DFT results

At the DFT (r2SCAN) level, aluminum at the silicon position (8-fold site) in Ca5Si3 [Fmmm] (1 in 12) (remark: doubtful) shows an average DOS within approximately ±0.4 eV of the Fermi level of 0.380 states/eV per atom.
According to r²SCAN+rVV10, antimony at the selenium position (site 3 of 3) in ordered Hf0.5Ti0.5S0.5Se1.5 [P3m1] (1 in 12) has an average DOS within approximately ±0.4 eV of the Fermi level of 0.248 states/eV per atom.
At the DFT (LDA) level, F substituting for S (next to 3 Mo) in TiMoS2Se2 [P3m1] (1 in 8) (remark: doubtful) shows an average DOS within approximately ±0.4 eV of the Fermi level of 0.332 states/eV per atom.
According to DFT-PBE, a neutral Sn vacancy (site 4 of 4) in SiSn [P1] (32-atom cell) has an average DOS within approximately ±0.4 eV of the Fermi level of 0.190 states/eV per atom.
At the revTPSS level, ordered Hf0.5Ti0.5GeSi [F222] shows an average DOS within approximately ±0.4 eV of the Fermi level of 0.338 states/eV per atom.
At the DFT-PBE level, titanium at the tantalum position in TaMoN2 [P-6m2] (1 in 9) shows an average DOS within approximately ±0.4 eV of the Fermi level of 0.402 states/eV per atom.
According to DFT (LDA), cobalt at the platinum position (next to 5 Al, 3 Cu and 3 Pt) in Pt2CuAl2 [P3m1] (1 in 12) has an average DOS within approximately ±0.4 eV of the Fermi level of 0.458 states/eV per atom.
According to revTPSS, a neutral aluminum vacancy in 211 MAX phase vanadium aluminum carbide (32-atom cell) has an average DOS within approximately ±0.4 eV of the Fermi level of 0.618 states/eV per atom.
According to DFT-PBEsol, gallium at the aluminum position (site 2 of 4) in TiTaAl4 [Amm2] (1 in 24) has an average DOS within approximately ±0.4 eV of the Fermi level of 0.428 states/eV per atom.
According to WC, tungsten at the zirconium position in A15 Zr3Sn (1 in 24) has an average DOS within approximately ±0.4 eV of the Fermi level of 1.247 states/eV per atom.
According to DFT-PBE, a neutral silicon vacancy in PbGeCSi [R3m] (28-atom cell) has an average DOS within approximately ±0.4 eV of the Fermi level of 0.294 states/eV per atom.
According to DFT-PBEsol, Cu3NiAl4 [Im-3m] has an average DOS within approximately ±0.4 eV of the Fermi level of 0.234 states/eV per atom.
According to DFT-PBEsol, Zn substituting for Al in Hf4Al3 [Cmmm] (1 in 12) has an average DOS within approximately ±0.4 eV of the Fermi level of 0.507 states/eV per atom.
At the DFT (r2SCAN) level, TaSi3C4 [P3m1] shows an average DOS within approximately ±0.4 eV of the Fermi level of 0.134 states/eV per atom.
At the WC level, In3AsSb2 [P-3m1] shows an average DOS within approximately ±0.4 eV of the Fermi level of 0.482 states/eV per atom.
According to DFT-PBE, a neutral carbon vacancy (site 1 of 4) in ordered Ta0.875Nb0.125C [C2/m] (32-atom cell) has an average DOS within approximately ±0.4 eV of the Fermi level of 0.341 states/eV per atom.
According to DFT (LDA), a neutral Au vacancy (10-fold site) in Sc3Au3Ga8 [C2/m] (28-atom cell) has an average DOS within approximately ±0.4 eV of the Fermi level of 0.420 states/eV per atom.
According to LAK, LiCo2S2O2 [Cm] has an average DOS within approximately ±0.4 eV of the Fermi level of 0.496 states/eV per atom.
According to DFT-PBE, iron at the cobalt position (site 2 of 2) in LiCo2O4 [P2/m] (12.5% Fe) has an average DOS within approximately ±0.4 eV of the Fermi level of 0.537 states/eV per atom, a spin polarization P close to the Fermi level of -62.09 %, a total magnetic moment per cell of 4.997 μ_B and a maximum site-projected spin moment of 1.830 μ_B.
According to DFT-PBEsol, a neutral titanium vacancy (site 1 of 2) in ordered Hf0.25Ti0.75N [R-3m] (32-atom cell) has an average DOS within approximately ±0.4 eV of the Fermi level of 0.337 states/eV per atom.
At the DFT (r2SCAN) level, W6Mo [P-1] shows an average DOS within approximately ±0.4 eV of the Fermi level of 0.456 states/eV per atom.
At the DFT (r2SCAN) level, lead at the indium position in Pt8In2As [P4/mmm] (1 in 8) shows an average DOS within approximately ±0.4 eV of the Fermi level of 0.415 states/eV per atom.
At the DFT-PBE level, O substituting for N in TaNbCN [Pmm2] (12.5% O) shows an average DOS within approximately ±0.4 eV of the Fermi level of 0.492 states/eV per atom.
At the PBEsol+D3(BJ) level, orthorhombic silver(II) fluoride shows an average DOS within approximately ±0.4 eV of the Fermi level of 0.559 states/eV per atom.
According to GFN1-xTB (tight binding), a neutral selenium vacancy (site 2 of 4) in TaW3Se8 [P-6m2] (36-atom cell) has an average DOS within approximately ±0.4 eV of the Fermi level of 0.293 states/eV per atom.
At the r²SCAN+D3(BJ) level, titanium at the scandium position in L12 scandium trialuminide [Pm-3m] (6.25% Ti) shows an average DOS within approximately ±0.4 eV of the Fermi level of 0.299 states/eV per atom.
According to DFT-PBEsol, ordered Zr0.75Ti1.25N [Amm2] has an average DOS within approximately ±0.4 eV of the Fermi level of 0.535 states/eV per atom.
According to DFT-PBE, niobium at the molybdenum position (site 3 of 3) in Ta3Mo3Al2C4 [P3m1] (16.7% Nb) has an average DOS within approximately ±0.4 eV of the Fermi level of 0.399 states/eV per atom.
According to DFT-PBEsol, a neutral hafnium vacancy in cubic Laves phase HfZn2 (24-atom cell) (remark: doubtful) has an average DOS within approximately ±0.4 eV of the Fermi level of 0.697 states/eV per atom.
At the DFT-PBE level, a neutral molybdenum vacancy in MoW2N3 [R32] (24-atom cell) shows an average DOS within approximately ±0.4 eV of the Fermi level of 0.432 states/eV per atom.
According to DFT-PBE, Mn2Co3Ni3 [P-4m2] has an average DOS within approximately ±0.4 eV of the Fermi level of 1.345 states/eV per atom and a maximum site-projected spin moment of 2.896 μ_B.
According to DFT-PBEsol, WGeSi [I4mm] has an average DOS within approximately ±0.4 eV of the Fermi level of 0.196 states/eV per atom, a Hill shear modulus of 167.4 GPa, a Young's modulus (Voigt–Reuss–Hill average) of 397.8 GPa, an elastic stiffness c11 of 385.5 GPa, an elastic stiffness c12 of 137.1 GPa and an elastic stiffness c13 of 103.0 GPa.